IrNiSi2 (space group Pmn2_1) was studied in SCAN, where its N(E) within ~0.2 eV of EF equals 0.159 states/eV per atom.
Cd3Se2Te (space group I-4m2) was studied in HSE06 hybrid DFT, where its lattice parameter along the a axis equals 4.450 angstrom, its lattice parameter c equals 18.80 angstrom, its crystallographic density Dx equals 5.558 g cm⁻³, its average nearest-neighbor distance equals 2.700 angstrom and its mean bond length at the Se site for 4-fold coordination equals 2.678 angstrom.
CdPd7 (space group Fm-3m) (uniaxial [110] strain of +1.2%) was studied in HISS, where its calculated band gap Eg equals 0.00 eV.
Within DFT (PBEsol), LiO2Rb (space group P6_3/mmc) is found to have a heat of formation of -1.18 eV/atom.
Within PET-OMat-S (machine-learned potential), ZrTiCu (space group I4mm) is found to have a volume of 17.4 Å³/atom.
FeO2 (space group P42nm) (+0.8% uniaxial strain along [100]) was studied in mTASK, where its maximum local spin moment equals 3.413 μ_B.
Within WC, Ba2Sr2Ti2Se5S3 (space group P1) (remark: doubtful: it includes the strain energy of another functional's geometry) is found to have a ΔE_mix vs. P21/m BaSrTiS4 and P21/m BaSrTiSe4 of 0.750 meV per atom.
AuInLiSc (space group F-43m) was studied in DFT (PBEsol), where its heat of formation equals -0.66 eV/atom.